Calculated properties

At the transition-state theory on optB88-vdW//r2SCAN+rVV10 level, the reaction MoO2Cl2 → MoO2Cl* + Cl* at a full inhibitor layer of acetylacetone (enol) (bound by Hacac → C5H7O2* + ½ H2; 2.5 per nm²), less one molecule per cell, on bare Ru(0001) (1.57 nm² cell, gas at 10 Pa) (remark: not checked against measurements; an upper limit; with estimated vibrations) shows a log10 of the reactive uptake coefficient at 400 °C of 0.0.
At the HSE06 on r2SCAN geometries level, an O atom (bonded to 2 In and 1 Ga; 3.80 Å from the defect) at an O vacancy (charge 0; the missing O was bonded to 1 In and 2 Ga; nearest metals Ga at 1.7 Å, In at 2.0 Å, Ga at 2.1 Å, Ga at 3.0 Å and Zn at 3.3 Å) in amorphous InGaZnO4 (cooled at 270 K/ps) (remark: such values missed their lab check; a learned potential made the glass) shows a C_Q (e²qQ/h) of ¹⁷O of 4.01 MHz.
At the r2SCAN with semicore states level, an O atom (bonded to 2 Ga and 1 Zn at 1.83 to 2.01 Å) in a-InGaZnO (In:Ga:Zn = 1:3:2) (melt-quench model no. 4, without defects) (remark: such values missed their lab check; a learned potential made the glass) shows a C_Q (e²qQ/h) of ¹⁷O of 3.62 MHz.
At the rev-vdW-DF2 level, CCCHCHCHO adsorbed on the Cu(111) surface (remark: this method missed its lab check) shows a ΔE$_{f}$ (vs. CH$_{4}$(g), H$_{2}$O(g), H$_{2}$(g)) of 7.98 eV.